First-principles data

Formula & Symmetry & System & Functional & Remark & Result & measured \\
\hline
CaYLiS3 & C2/m & - & PET-MAD-S 1.6 (machine-learned potential) & - & average volume per atom 21.3 A^3/atom & - \\
Mg$_{3}$Zn$_{3}$S$_{2}$Se$_{2}$Te$_{2}$ & C2 & - & r²SCAN+SOC & - & average electron effective mass 0.19 mₑ & - \\
CsKIn$_{2}$Pb$_{2}$ & P4mm & - & SOGGA & without LO-TO splitting & highest optical phonon frequency at Γ 128 cm-1 & - \\
K$_{2}$TlAsCl$_{6}$ & R3 & - & r²SCAN & - & length of lattice vector a 7.556 angstrom; c 19.11 angstrom; volumetric mass density 3.006 g/cc; mean nearest-neighbor separation 2.694 angstrom & - \\
CdAg$_{2}$VS$_{4}$ & I$\bar{4}$ & - & AM05 & - & magnetic moment 0.13 Bohr magnetons per atom & - \\
MgLaYAl & F$\bar{4}$3m & - & PBEsol & - & intrinsic resistivity at 300 K 66.1 μΩ·cm & - \\
SrIrGe$_{2}$ & R$\bar{3}$m & - & PBEsol & - & length of lattice vector a 4.172 angstrom; c 16.43 angstrom; volumetric mass density 8.548 g/cc; mean nearest-neighbor separation 2.675 angstrom & - \\
HfTi$_{2}$O$_{6}$ & Cm & - & PBEsol & - & harmonic average of the effective mass of holes over crystal directions 1.580 mₑ & - \\
Ba$_{2}$NI & R$\bar{3}$m & - & PBEsol & - & C13 26.96 GPa; C33 78.06 GPa; C44 21.23 GPa; ν (Hill average) 0.306; v$_{L}$ (polycrystal) 3.372 km s⁻¹; S-wave velocity of the polycrystalline material 1.781 km s⁻¹ & - \\
Cs$_{3}$RbNa$_{2}$As$_{2}$ & P3m1 & - & HSE06 & - & formation enthalpy -0.37 eV/atom & - \\
VH & Cccm & - & WC & - & electronic density of states near the Fermi level (within about 0.2 eV) 0.344 states/eV per atom; mean magnitude of the group velocity on the Fermi surface 4.132 10⁵ m/s & - \\
AgRh3Cu6 & Pm & - & PBEsol & - & formation enthalpy 0.12 eV/atom & - \\
chalcopyrite GaAlN$_{2}$ & - & +2.4% biaxial strain in the (100) plane & PBEsol on HSE06 bands with spin–orbit coupling & doubtful & mean mobility of holes parallel to the strained plane at room temperature 63.32 cm2/V·s & Al0.5Ga0.5N (alloy, wurtzite, P63mc): hole mobility = 2.7 cm²/(V s) (film, 2.2e+17 carriers per cm³, p-type, Mg-doped, on AlN/sapphire template) \\
Mg2CdZn2Se5 & I-4m2 & - & HSE06 & - & bulk elastic modulus 54 GPa & - \\
CoRhFeGa & Pmmm & - & HSE06 & - & average volume per atom 12.9 A^3/atom & - \\
Ba$_{2}$SrLu$_{4}$O$_{9}$ & R3 & - & PBEsol & - & S-wave velocity of the polycrystalline material 2.657 km s⁻¹; θ$_{D}$ from the mean sound velocity 354.0 K & - \\
ZrSiC$_{2}$ & P6$_{3}$mc & - & PBEsol & - & average electron effective mass 0.21 mₑ & - \\
NiCu2 & I4/mmm & -1.6% uniaxial strain along [110] & PET-OMAD-S (machine-learned potential) & without LO-TO splitting & highest optical phonon frequency at Γ 255 cm-1 & - \\
Ti$_{3}$Nb$_{3}$Au$_{2}$ & R32 & - & PBEsol & without LO-TO splitting & highest optical phonon frequency at Γ 325 cm-1 & - \\
SiGe & P63mc & - & LMBJ & - & calculated band-gap energy 1.09 eV & Si0.5Ge0.5 (alloy, amorphous): optical gap = 1.43 eV (film, hydrogenated a-Si,Ge:H, about 50 at.% Ge, magnetron sputtered, Tauc plot) \\
InAlN2 & P3m1 & +1% biaxial strain in the (11-20) plane, other dimensions held & DD-PBE0 & - & calculated smallest valence-to-conduction band gap at the same k-point 1.906 eV & Al0.5In0.5N (alloy, wurtzite, P63mc): optical gap = 2.56 eV (film, sputtered on sapphire, degenerate n-type 10^20-10^21 cm-3, Burstein-Moss shifted) \\
ZrTiPd & P4/nmm & +1.6% biaxial strain in the (001) plane & r²SCAN & - & minimum optical phonon frequency ω$_{min}$ at the Γ point (imaginary modes negative) 82.67 cm-1 & - \\
Li$_{4}$RaSb$_{2}$ & R$\bar{3}$m & -1% biaxial strain in the (0001) plane & r²SCAN & - & calculated band-gap energy 0.80 eV & - \\
NaLi$_{2}$BiI$_{6}$ & R3 & +3% biaxial strain in the (0001) plane & PBEsol & - & calculated smallest valence-to-conduction band gap at the same k-point 2.551 eV & - \\
RbKAuAs & P21/m & - & LDA & - & calculated smallest valence-to-conduction band gap at the same k-point 0.859 eV & - \\
Pt7Te & Fm-3m & - & optB88-vdW & - & formation enthalpy 0.07 eV/atom & - \\
Ti$_{6}$Al$_{3}$C$_{2}$N & Cm & -2.4% biaxial strain in the (010) plane & r²SCAN & without LO-TO splitting & highest optical phonon frequency at Γ 725 cm-1 & - \\
TiCo$_{2}$Pt & P4/mmm & -2.25% biaxial strain in the (001) plane & SevenNet-l3i5 (machine-learned potential) & - & average volume per atom 12.8 A^3/atom & - \\
LaZrAs$_{2}$ & R$\bar{3}$m & - & r²SCAN & - & intrinsic resistivity at 300 K 26.3 μΩ·cm & - \\
Bi$_{2}$S$_{3}$ & R$\bar{3}$c & +1.6% uniaxial strain along [0001], other dimensions held & PBEsol & - & ΔE vs. the undeformed cell 1.374 meV atom⁻¹; uniaxial stress (tension positive) 1.010 GPa & - \\
K$_{2}$GaH$_{5}$ & P4/mmm & on the lattice of K2AlH5 & PET-MAD-S 1.6+D3(BJ) (machine-learned potential) & without LO-TO splitting & highest optical phonon frequency at Γ 1520 cm-1 & - \\
Cu$_{2}$Sn$_{2}$As$_{3}$Sb & C2 & - & r²SCAN & without LO-TO splitting & highest optical phonon frequency at Γ 242 cm-1 & - \\